Calculated properties

At the DFT-r2SCAN level, Ga10AlInSb8As4 [P1] shows a ΔE_mix vs. Cm Ga5AlSb4As2 and Cm Ga5InSb4As2 of -0.286 meV atom⁻¹. According to SevenNet-0 (machine-learned potential), La6Sn3N2 [I4/mmm] has a formation energy from the elements of -1.04 eV per atom. According to vdW-DF2, TiMo3 [P2_1/m] has a N(E) within ~0.2 eV of EF of 0.642 states/eV per atom. At the DFT-r2SCAN level, Zn substituting for Al in Sr3TaAl2O9 [P-3m1] (1 in 6) shows a N(E) within ~0.4 eV of EF of 0.461 states/eV per atom. According to v2-sregTM, the NiCu5Al6(010) surface [Cmmm] (12.3 Å film) has a N(E) within ~0.2 eV of EF of 0.229 states/eV per atom. At the PET-OMat-S (machine-learned potential) level, Mg2Hf3ZrIn2 [Fmmm] shows a cell volume per atom of 21.5 Å³ per atom. At the DFT-PBEsol level, v_Pd[0] in Mg5PdZn2 [Fmmm] (32-atom cell) shows a N(E) within ~0.4 eV of EF of 0.322 states/eV per atom. At the DFT-r2SCAN level, v_Sn[0] in Pb2SnBr6 [R-3m] (36-atom cell, from the pure elements) (remark: doubtful: it includes the strain energy of another functional's geometry) shows a formation energy of 1.42 eV. At the PET-MAD-S 1.6 (machine-learned potential) level, the (110) surface of half-Heusler HfPtPb [F-43m] (9.1 Å film) shows a surface energy γ of 1.55 J/m2. At the r²SCAN+rVV10 level, VRh3 [Pm-3m] shows a N(E) within ~0.4 eV of EF of 0.660 states/eV per atom. According to HLE16, Rb_i[0] in Rb2Mn3Se4 [Ibam] (36-atom cell) (remark: not the ground state) has a total spin magnetic moment of the cell of 59 Bohr magnetons and a largest atomic spin magnetic moment of 4.557 Bohr magnetons. At the DFT-r2SCAN level, Sb substituting for Sn in Ti2Sn [P63/mmc] (12.5% Sb) shows a N(E) within ~0.4 eV of EF of 0.857 states/eV per atom.